Computed values

* LaPd2Ga [P63/mmc, #194]: MACE-MPA-0 (machine-learned potential) volume per atom 21.1 Å3/atom
* orthorhombic inverse perovskite Sr3SiO, (001) facet, 7.0 Å film: r2SCAN+D4 valence band maximum below the vacuum level 1.99 eV
* Ge2SiC [R3m], S substituting for C, 25% S: DFT (r2SCAN) lattice constant a 3.761 Å, lattice constant c 17.50 Å, mean shortest interatomic distance from the doping site 2.157 Å, relative change in mean atomic volume 8.813 %
* Mn2FePtNi4 [Cmmm, #65]: WC average DOS within approximately ±0.4 eV of the Fermi level 0.864 states/eV per atom, spin polarisation near the Fermi level -19.20 %, largest atomic spin magnetic moment 3.538 Bohr magnetons
* Ti2CoGa [P4/mmm, #123], (110) facet, 5.9 Å film: hybrid DFT (HSE06) theoretical band gap 0.00 eV
* CaAgF3 [R3c, #161]: DFT (PBEsol) enthalpy of formation -2.65 eV atom⁻¹
* TaNbAgS4 [P3m1, #156]: r2SCAN+D3(BJ) volume per atom 18.6 Å3/atom
* TiNi4P2 [P42/mnm, #136], (001) facet, 5.3 Å film: HISS (remark: doubtful: it includes the strain energy of another functional's geometry) surface energy per unit area 2.14 J/m^2
* Zr3In [P63/mmc, #194], (10-10) facet, 10.8 Å film: HSEsol vacuum work function 3.31 eV
* Co4Cu [R-3m, #166], (0001) facet, 10.1 Å film: DFT (PBEsol) vacuum work function 5.19 eV
* ordered Hg0.25Zn0.75Te [Cm, #8], (010) facet, 8.7 Å film: DFT (PBEsol) theoretical minimum direct energy gap 1.405 eV
* InGa5Se5S [Cm, #8], ultrathin sheet, 1 layer: DFT-LDA (remark: doubtful) valence band maximum below the vacuum level 5.83 eV